{"formula": "ordered Sn₁.₅Ge₀.₅C", "sg": "I4̄m2", "case": "uniaxial strain ε = +1% along [110]", "xc": "PBE+D3(BJ)", "volume [Å³ per atom]": 20}
{"formula": "Ruddlesden-Popper Sr₂SnO₄", "sg": "I4/mmm", "case": "biaxial ε_∥ = -0.8%, (110) plane", "xc": "rigid-ion Morse (force field)", "volume [Å³ per atom]": 15}